formula & space group & system & functional & result \\
\hline
Pb6S3Se2Te & P2/m & -2% uniaxial strain along [100] & GGA-PBEsol & longest S bond length in the first coordination shell 3.050 Å; ⟨ε⊥⟩ 0.666 % \\
LiHS & Ama2, #40 & - & GGA-PBEsol & longest S bond length in the first coordination shell 1.361 Å \\
marcasite FeS₂ & - & -2% (001) biaxial strain & GGA-PBE & longest S bond length in the first coordination shell 2.234 Å; strain perpendicular to the (001) plane 1.031 % \\
Sr₂SnS₄ & Ama2, #40 & -1.2% (010) biaxial strain & GGA-PBEsol & longest S bond length in the first coordination shell 2.431 Å; strain perpendicular to the (010) plane 1.030 % \\